Calculations on Mn₃Fe (Cmmm, No. 65) with r2SCAN yield a real part of the dielectric constant at a wavelength of 633 nm of 2.6 and an optical dielectric constant (imaginary part, 633 nm) of 29. Calculations on Hf₃InCN (P-3m1, No. 164) with r2SCAN yield an occupation n_5d per Hf atom of 2.7, an occupied Hf 5d band center relative to the Fermi level of -3.29 eV, an occupation n_5s per In atom of 1.1, an occupied In 5s band center relative to the Fermi level of -5.71 eV, an occupation n_5p per In atom of 2.2 and an occupied In 5p band center relative to the Fermi level of -2.86 eV. Calculations on RbZn4AsP2 (P4/mmm) with HSE06 yield a calculated electronic band gap of 1.03 eV. Calculations on C₁₄H₉IN₂ (P-1, No. 2) with r2SCAN+rVV10 yield an average Bader charge of C of 0.13 e, an average Bader charge of H of 0.08 e, an average Bader charge of N of -1.29 e and an average Bader charge of I of 0.13 e. With r2SCAN, we obtain for CaY2 (I4/mmm) a shortest Y–Y distance of 3.47 Å and a shortest Ca–Ca distance of 3.78 Å. With r2SCAN+rVV10, we obtain for PtTe2F (C2/m) an E_form of -0.91 eV/atom. With r2SCAN shifted to the HSE06 gap + SOC, we obtain for Cs3NaMg2Pb2 (Pm) a n∞ of 3.71, a high-frequency dielectric constant ε∞ of 13.8, a real refractive index (589 nm) of 2.76, a static electronic birefringence of 0.899, an optical anisotropy Δn (589 nm) of 0.535 and an optical absorption edge at 1 μm⁻¹ (direct transitions only) of 0.48 eV. Calculations on TaVW₄ (P4/mmm, No. 123) with r2SCAN yield a mean atoms-in-molecules (AIM) basin volume for Ta of 14.3 Å^3, a mean atoms-in-molecules (AIM) basin volume for V of 10.4 Å^3 and a mean atoms-in-molecules (AIM) basin volume for W of 17.4 Å^3.